Simulation summary

Within WC, β-gallium(III) oxide (C2/m, #12) (-2.4% uniaxial strain along [100]) is found to have a calculated lowest direct bandgap of 2.267 eV. In the lab, unstrained Ga2O3 (β, C2/m) shows a smallest direct gap of 4.9 eV (ARPES). Ba4SbTe2Br (I4/mmm) was studied in DFT (r2SCAN), where its calculated lowest direct bandgap equals 0.956 eV. ScNb2Si2 (P4/mbm) was studied in DFT (r2SCAN), where its density of states within about 0.2 eV of the Fermi energy equals 0.422 states/eV per atom. Within DFT (LDA), Ag4Zn2InGa (Cmmm) (remark: doubtful: it includes the strain energy of another functional's geometry) is found to have a formation energy per atom of 0.0 eV per atom. Within DFT (r2SCAN), ZrSnO4 (I41md) is found to have an atomic volume of 13 A^3/atom. Within DFT (LDA), RbMgBiBr6 (P312) (remark: doubtful: it relaxed to a cell whose proportions differ from the given one's by over 8%) is found to have a Debye temperature derived from elastic moduli of 115.4 K. Within mBEEF, ordered ScOCl₀.₅I₀.₅ (P4mm, #99) is found to have an atomic volume of 20 A^3/atom. Cd1 S2 Se1 Zn2 (C222, #21) (+1.5% biaxial strain in the (001) plane) was studied in DFT (r2SCAN), where its lowest Γ-point phonon frequency excluding acoustic modes (imaginary reported as negative) equals 31.18 cm^-1. B1 Pt2 (P6₃/mmc, #194) (+2.25% biaxial strain in the (0001) plane, other dimensions held) was studied in HISS+SOC, where its density of states within about 0.2 eV of the Fermi energy equals 0.457 states/eV per atom, its energy relative to the unstrained structure equals 19.07 meV atom⁻¹ and its avg. in-plane stress (+ = tension) equals 10.26 GPa. Ca1 Hf1 O5 Si1 (C2/c, #15) was studied in r2SCAN+D3(BJ)-ATM, where its effective mass of electrons equals 0.81 m_e. Within AM05, Ta2Ni4Al3Ge3 (I4/mmm) is found to have an atomic volume of 13 A^3/atom. PtTe2 (P-3m1) (-2.4% biaxial strain in the (0001) plane, other dimensions held) was studied in SevenNet-0 (machine-learned potential), where its lowest Γ-point phonon frequency excluding acoustic modes (imaginary reported as negative) equals 73.73 cm^-1. Within DFT (r2SCAN), Cd1 Mg1 Se3 Zn1 (Imm2, #44) is found to have a cell parameter a of 4.167 Å, a cell length b of 4.173 Å, a cell parameter along the c axis of 17.85 Å, a mass density of 4.697 g/cc, an average nearest-neighbour interatomic distance of 2.534 Å and a mean separation ⟨d⟩ between selenium and its 4 closest neighbors of 2.563 Å. Within SevenNet-0 (machine-learned potential), Zn4SSeTe2 (Cm) (remark: without LO-TO splitting) is found to have a highest Γ-point phonon frequency of 241 cm^-1. MnCoTe (F-43m) (+3% uniaxial strain along [111]) was studied in TPSS, where its total magnetic moment per atom equals 1.3 μB per atom. ordered Sr₀.₇₅Ca₀.₂₅Se₂ (P2, #3) (+1.6% uniaxial strain along [001]) was studied in DFT (r2SCAN), where its atomic volume equals 29 A^3/atom. Within hybrid DFT (HSE06), Ge1 La3 (I4/mmm, #139) is found to have a calculated bandgap of 0.0 eV. ordered Sn₀.₂₅Si₀.₂₅Ge₀.₅ (R3m, #160) (at 1 GPa) was studied in hybrid DFT (HSE06) (remark: doubtful), where its calculated bandgap equals 0.3 eV. Within DFT (PBEsol), Cu2 Pt1 Rh1 (Cmmm, #65) (on the lattice of PtAgCu2) is found to have a density of states within about 0.2 eV of the Fermi energy of 1.556 states/eV per atom, a mean Fermi speed of 2.538 10⁵ m/s, a highest spin magnetic moment among all atomic sites of 0.000 μ_B, an unscreened plasma energy averaged over polarisation directions of 5.758 eV and an orientation-averaged ρλ product of 5.756 10⁻¹⁶ Ω m². yttrium(III) selenide (C2/m, #12) (+3% biaxial strain in the (001) plane) was studied in SCAN0, where its calculated lowest direct bandgap equals 3.451 eV. Ag1 O2 Sr1 (C2/m, #12) (+2.4% uniaxial strain along [001]) was studied in DFT (r2SCAN) (remark: without LO-TO splitting), where its highest Γ-point phonon frequency equals 506 cm^-1. Nb3 Si2 (P4/mbm, #127) was studied in DFT (PBEsol), where its atomic volume equals 16 A^3/atom. Ga4Sb3As (Cm) was studied in DFT (r2SCAN), where its mean separation ⟨d⟩ between arsenic and its 4 closest neighbors equals 2.523 Å and its mean separation ⟨d⟩ between antimony and its 4 closest neighbors equals 2.636 Å. Within rev-vdW-DF2, ordered BaMg₀.₅Cd₀.₅Pt₂In (C222, #21) is found to have an atomic volume of 24 A^3/atom. In3AlAs2Sb2 (Pmm2) (+3% uniaxial strain along [010]) was studied in DFT (r2SCAN), where its cell parameter a equals 4.393 Å, its cell length b equals 4.550 Å, its cell parameter along the c axis equals 12.24 Å, its mass density equals 5.191 g/cc, its average nearest-neighbour interatomic distance equals 2.674 Å and its minimum first-shell coordination distance d_min of Sb equals 2.695 Å. Au3Ag (P-6m2) was studied in WC, where its atomic volume equals 17 A^3/atom. Ag2Ga2SSe3 (C2) (+0.8% biaxial strain in the (001) plane) was studied in SevenNet-0 (machine-learned potential), where its energy relative to the unstrained structure equals 0.584 meV atom⁻¹ and its avg. in-plane stress (+ = tension) equals 0.478 GPa. Within HSE06+D3, Mg2BrI3 (Pm) (-1.5% uniaxial strain along [010]) is found to have a cell parameter a of 6.993 Å, a cell length b of 4.023 Å, a cell parameter along the c axis of 7.077 Å, a mass density of 4.247 g/cc, an average nearest-neighbour interatomic distance of 2.801 Å and a minimum first-shell coordination distance d_min of Mg of 2.712 Å. Ta2Ru2CN (Pm) was studied in DFT (PBEsol), where its formation energy per atom equals -0.3 eV per atom. Within DFT (PBEsol), Al1 Ga1 N5 Sb3 (R3m, #160) (remark: without LO-TO splitting) is found to have a highest Γ-point phonon frequency of 687 cm^-1. Within DFT (LDA), AuInSb2 (P4mm) is found to have a calculated bandgap of 0.0 eV. Within hybrid DFT (HSE06), Al1 Cd2 Na1 S4 (I4̄2m, #121) is found to have a calculated lowest direct bandgap of 3.125 eV, a harmonic mean of the directional hole effective masses of 0.827 m_e, an arithmetic mean of the Voigt and Reuss shear moduli of 17.48 GPa, a VRH-averaged elastic modulus E of 47.08 GPa, a C11 of 75.80 GPa and a C12 of 43.68 GPa.